Crystal; Symmetry; Theory; Remark; Result
BiTeI; P3m1, No. 156; r2SCAN and r2SCAN+rVV10; signs depend on the cell's orientation; "clamped-ion electro-optic coefficient r51 2.35 pm/V; clamped-ion electro-optic coefficient r33 -0.28 pm/V; clamped-ion electro-optic coefficient r22 1.41 pm/V; clamped-ion electro-optic coefficient r13 1.43 pm/V"
Zn3BeO4; Pmn21, No. 31; r²SCAN; signs depend on the cell's orientation; "clamped-ion electro-optic coefficient r33 -1.48 pm/V; clamped-ion electro-optic coefficient r13 0.71 pm/V; clamped-ion electro-optic coefficient r23 0.71 pm/V; clamped-ion electro-optic coefficient r42 0.69 pm/V; clamped-ion electro-optic coefficient r51 0.70 pm/V"
Bi(HSeO3)(SeO3); Cmc21; r2SCAN and r2SCAN+rVV10; signs depend on the cell's orientation; "clamped-ion electro-optic coefficient r33 -0.96 pm/V; clamped-ion electro-optic coefficient r42 -0.34 pm/V; clamped-ion electro-optic coefficient r23 -0.31 pm/V; clamped-ion electro-optic coefficient r13 -0.15 pm/V; clamped-ion electro-optic coefficient r51 -0.19 pm/V"
BaGa2SiSe6; P1, No. 1; r2SCAN and r2SCAN+rVV10; signs depend on the cell's orientation; "clamped-ion electro-optic coefficient r33 -1.76 pm/V; clamped-ion electro-optic coefficient r11 -2.58 pm/V; clamped-ion electro-optic coefficient r22 -1.48 pm/V; clamped-ion electro-optic coefficient r12 -1.61 pm/V; clamped-ion electro-optic coefficient r43 1.82 pm/V; clamped-ion electro-optic coefficient r61 -1.52 pm/V"
3R-MoSeS; R3m; r2SCAN and r2SCAN+rVV10; signs depend on the cell's orientation; "clamped-ion electro-optic coefficient r33 6.46 pm/V; clamped-ion electro-optic coefficient r51 0.27 pm/V; clamped-ion electro-optic coefficient r13 0.11 pm/V; clamped-ion electro-optic coefficient r22 0.00 pm/V"
BiAl(BO3)2; C2, No. 5; r²SCAN; signs depend on the cell's orientation; "clamped-ion electro-optic coefficient r61 0.18 pm/V; clamped-ion electro-optic coefficient r63 1.09 pm/V; clamped-ion electro-optic coefficient r41 1.18 pm/V; clamped-ion electro-optic coefficient r12 0.22 pm/V; clamped-ion electro-optic coefficient r22 1.02 pm/V; clamped-ion electro-optic coefficient r43 0.02 pm/V"
La2WO6; P212121, No. 19; r²SCAN; signs depend on the cell's orientation; "clamped-ion electro-optic coefficient r41 -0.02 pm/V; clamped-ion electro-optic coefficient r52 -0.02 pm/V; clamped-ion electro-optic coefficient r63 -0.02 pm/V"
Ag2CdSiSeS3; Cm, No. 8; r²SCAN; signs depend on the cell's orientation; "clamped-ion electro-optic coefficient r42 0.66 pm/V; clamped-ion electro-optic coefficient r51 -1.13 pm/V; clamped-ion electro-optic coefficient r13 -1.13 pm/V; clamped-ion electro-optic coefficient r23 0.68 pm/V; clamped-ion electro-optic coefficient r11 -0.31 pm/V; clamped-ion electro-optic coefficient r31 -0.53 pm/V"
CaAu2GeSe2S2; C2, No. 5; r2SCAN and r2SCAN+rVV10; signs depend on the cell's orientation; "clamped-ion electro-optic coefficient r12 1.49 pm/V; clamped-ion electro-optic coefficient r41 0.05 pm/V; clamped-ion electro-optic coefficient r63 -0.15 pm/V; clamped-ion electro-optic coefficient r43 -0.94 pm/V; clamped-ion electro-optic coefficient r32 -0.78 pm/V; clamped-ion electro-optic coefficient r22 0.57 pm/V"
LaPtSbO6; P312, No. 149; r²SCAN; signs depend on the cell's orientation; "clamped-ion electro-optic coefficient r22 -0.70 pm/V; clamped-ion electro-optic coefficient r41 0.00 pm/V"
Y2AgAuS4; P-6m2; r2SCAN and r2SCAN+rVV10; signs depend on the cell's orientation; clamped-ion electro-optic coefficient r22 -0.07 pm/V
La3BiO4Se3; Amm2, No. 38; r²SCAN; signs depend on the cell's orientation; "clamped-ion electro-optic coefficient r42 -1.25 pm/V; clamped-ion electro-optic coefficient r13 -1.54 pm/V; clamped-ion electro-optic coefficient r51 -3.09 pm/V; clamped-ion electro-optic coefficient r23 -1.14 pm/V; clamped-ion electro-optic coefficient r33 -1.01 pm/V"
AgAlP2Se6; C2, No. 5; r2SCAN and r2SCAN+rVV10; signs depend on the cell's orientation; "clamped-ion electro-optic coefficient r12 3.73 pm/V; clamped-ion electro-optic coefficient r61 3.72 pm/V; clamped-ion electro-optic coefficient r22 -3.53 pm/V; clamped-ion electro-optic coefficient r32 0.52 pm/V; clamped-ion electro-optic coefficient r43 0.28 pm/V; clamped-ion electro-optic coefficient r41 0.06 pm/V"
RbCO2N5; Cc; r²SCAN; signs depend on the cell's orientation; "clamped-ion electro-optic coefficient r11 -1.23 pm/V; clamped-ion electro-optic coefficient r23 1.12 pm/V; clamped-ion electro-optic coefficient r31 0.96 pm/V; clamped-ion electro-optic coefficient r42 1.16 pm/V; clamped-ion electro-optic coefficient r21 0.82 pm/V; clamped-ion electro-optic coefficient r51 -0.24 pm/V"
Cu4TiS4; I-42m, No. 121; r²SCAN; signs depend on the cell's orientation; "clamped-ion electro-optic coefficient r41 -5.20 pm/V; clamped-ion electro-optic coefficient r63 -5.17 pm/V"
Cd3BeTe4; I-42m, No. 121; r2SCAN and r2SCAN+rVV10; signs depend on the cell's orientation; "clamped-ion electro-optic coefficient r41 3.32 pm/V; clamped-ion electro-optic coefficient r63 3.24 pm/V"
CaZrSi2O7; C2; r²SCAN; signs depend on the cell's orientation; "clamped-ion electro-optic coefficient r41 0.52 pm/V; clamped-ion electro-optic coefficient r43 -0.34 pm/V; clamped-ion electro-optic coefficient r32 -0.36 pm/V; clamped-ion electro-optic coefficient r63 0.51 pm/V; clamped-ion electro-optic coefficient r52 0.53 pm/V; clamped-ion electro-optic coefficient r22 0.53 pm/V"
wurtzite BeS; P63mc, No. 186; r²SCAN; signs depend on the cell's orientation; "clamped-ion electro-optic coefficient r33 -0.61 pm/V; clamped-ion electro-optic coefficient r13 0.19 pm/V; clamped-ion electro-optic coefficient r51 0.18 pm/V"
AgGaGeS4; I-4, No. 82; r²SCAN; signs depend on the cell's orientation; "clamped-ion electro-optic coefficient r41 2.36 pm/V; clamped-ion electro-optic coefficient r63 2.36 pm/V; clamped-ion electro-optic coefficient r51 -1.00 pm/V; clamped-ion electro-optic coefficient r13 -1.00 pm/V"
Sb3AsS6; Pmc21, No. 26; r2SCAN and r2SCAN+rVV10; signs depend on the cell's orientation; "clamped-ion electro-optic coefficient r51 -2.54 pm/V; clamped-ion electro-optic coefficient r42 0.59 pm/V; clamped-ion electro-optic coefficient r23 0.39 pm/V; clamped-ion electro-optic coefficient r33 0.44 pm/V; clamped-ion electro-optic coefficient r13 -1.34 pm/V"
chalcopyrite ZnGeP2; I-42d; r²SCAN; signs depend on the cell's orientation; "clamped-ion electro-optic coefficient r63 -3.02 pm/V; clamped-ion electro-optic coefficient r41 -2.95 pm/V"
Ca2Nb2O7; Cmc21; r²SCAN; signs depend on the cell's orientation; "clamped-ion electro-optic coefficient r33 -1.47 pm/V; clamped-ion electro-optic coefficient r51 -0.95 pm/V; clamped-ion electro-optic coefficient r13 -0.90 pm/V; clamped-ion electro-optic coefficient r23 -0.25 pm/V; clamped-ion electro-optic coefficient r42 -0.24 pm/V"
Ca2BiNbO6; Cmc21, No. 36; r²SCAN; signs depend on the cell's orientation; "clamped-ion electro-optic coefficient r23 0.42 pm/V; clamped-ion electro-optic coefficient r13 0.41 pm/V; clamped-ion electro-optic coefficient r33 -0.64 pm/V; clamped-ion electro-optic coefficient r42 0.37 pm/V; clamped-ion electro-optic coefficient r51 0.36 pm/V"
TaMnFeGe; F-43m, No. 216; r²SCAN; signs depend on the cell's orientation; clamped-ion electro-optic coefficient r41 0.08 pm/V